ordered NaMg₀.₅Zn₀.₅Sb₀.₅As₀.₅ in Pmm2, #25
functional: PBEsol
remark: doubtful: the cell and its end members may not have kept one structure
Na₂MgZnAs₂–Na₂MgZnSb₂ mixing energy (P4̄m2 endmembers as reference): 11.73 meV per atom